DFT results

## Al5AgIrY (C2/m)
M11-L results
D(E) averaged from about 0.4 eV below to about 0.4 eV above E_F: 0.331 states/eV per atom

## Al4Co4MoNbTi2 (Cm)
vdW-DF-C09 results
D(E) averaged from about 0.4 eV below to about 0.4 eV above E_F: 0.699 states/eV per atom

## TaSi5Ge6 (C222)
DFT-PBEsol results
D(E) averaged from about 0.4 eV below to about 0.4 eV above E_F: 0.327 states/eV per atom

## Fe3Cr5Mn3Si5 (R3m)
r²SCAN+rVV10 results
remark: doubtful: the cells may be in different spin or electronic states, so their differences needn't come from the stated change
D(E) averaged from about 0.4 eV below to about 0.4 eV above E_F: 0.572 states/eV per atom

## Mo10CuAgAl4 (I-42m)
DFT (r2SCAN) results
D(E) averaged from about 0.4 eV below to about 0.4 eV above E_F: 0.580 states/eV per atom

## GaIn5N5As (Cm), -1% equibiaxial strain in (001)
DFT (r2SCAN) results
D(E) averaged from about 0.4 eV below to about 0.4 eV above E_F: 0.066 states/eV per atom
strain energy: 2.047 meV atom⁻¹
average in-plane normal stress (+ tensile, − compressive): -1.938 GPa

## Mo2ReSnS8 (Pm)
DFT (LDA) results
D(E) averaged from about 0.4 eV below to about 0.4 eV above E_F: 0.313 states/eV per atom

## Ti4Se6TeS (P1)
r²SCAN+D3(BJ) results
D(E) averaged from about 0.4 eV below to about 0.4 eV above E_F: 0.293 states/eV per atom

## Ni2NbZrGe2 (Pmn21)
DFT (r2SCAN) results
D(E) averaged from about 0.4 eV below to about 0.4 eV above E_F: 0.532 states/eV per atom

## VSe2 (P-3m1), spins ferromagnetic
r²SCAN+D3(BJ) results
D(E) averaged from about 0.4 eV below to about 0.4 eV above E_F: 0.585 states/eV per atom
spin polarization ratio near the Fermi energy: 77.99 %
highest spin magnetic moment among all atomic sites: 1.318 μ_B

## Co5Cu2Ag7 (P4/mmm)
DFT (LDA) results
D(E) averaged from about 0.4 eV below to about 0.4 eV above E_F: 1.050 states/eV per atom
spin polarization ratio near the Fermi energy: -72.57 %
highest spin magnetic moment among all atomic sites: 1.689 μ_B

## NbW3S4Se4 (Imm2), +1% uniaxial strain along [001]
HSE06+D3(BJ) results
D(E) averaged from about 0.4 eV below to about 0.4 eV above E_F: 0.228 states/eV per atom

## CdZnCu2Pt4Sc8 (P2/m), -0.8% equibiaxial strain in (001)
DFT-PBEsol results
D(E) averaged from about 0.4 eV below to about 0.4 eV above E_F: 0.659 states/eV per atom
strain energy: 1.301 meV atom⁻¹
average in-plane normal stress (+ tensile, − compressive): -1.550 GPa

## Mo3NbSe6Te2 (P3m1), at p = 6 GPa
r²SCAN+D3(BJ) results
D(E) averaged from about 0.4 eV below to about 0.4 eV above E_F: 0.281 states/eV per atom

## Sn2MoO6 (P42/mnm)
DFT (LDA) results
D(E) averaged from about 0.4 eV below to about 0.4 eV above E_F: 0.411 states/eV per atom
spin polarization ratio near the Fermi energy: 30.04 %
highest spin magnetic moment among all atomic sites: 1.000 μ_B

## ZrMn2CSi (Cmcm), NSP calculation
mTASK results
D(E) averaged from about 0.4 eV below to about 0.4 eV above E_F: 0.715 states/eV per atom

## W2Sc2BC2 (P1)
DFT (LDA) results
D(E) averaged from about 0.4 eV below to about 0.4 eV above E_F: 0.440 states/eV per atom

## Mo2W2PdPt7 (Pmm2), -1.5% biaxial strain in the (001) plane
DFT-PBEsol results
D(E) averaged from about 0.4 eV below to about 0.4 eV above E_F: 0.538 states/eV per atom
strain energy: 13.59 meV atom⁻¹
average in-plane normal stress (+ tensile, − compressive): -9.908 GPa

## NbVO4 (P-421m)
DFT (LDA) results
D(E) averaged from about 0.4 eV below to about 0.4 eV above E_F: 0.465 states/eV per atom
spin polarization ratio near the Fermi energy: 79.07 %
highest spin magnetic moment among all atomic sites: 1.506 μ_B

## MoW3Te8 (P-1)
BEEF-vdW results
D(E) averaged from about 0.4 eV below to about 0.4 eV above E_F: 0.286 states/eV per atom

## C8H6N2O2Te4 (P-1), +1.5% biaxial strain in the (010) plane
r²SCAN-L results
D(E) averaged from about 0.4 eV below to about 0.4 eV above E_F: 0.097 states/eV per atom

## Nb2SeS (Fmm2)
DFT (r2SCAN) results
D(E) averaged from about 0.4 eV below to about 0.4 eV above E_F: 0.639 states/eV per atom
E_rel (reference: Pmm2 ordering, 25% unlike pairs): 10.04 meV atom⁻¹

## Al2TiBa3O9 (P-3m1), lattice fixed to that of Sr3TiAl2O9
DFT-PBEsol results
D(E) averaged from about 0.4 eV below to about 0.4 eV above E_F: 0.663 states/eV per atom

## Ni2Au3CuSn6 (P-31c), at 12 GPa
DFT (r2SCAN) results
D(E) averaged from about 0.4 eV below to about 0.4 eV above E_F: 0.328 states/eV per atom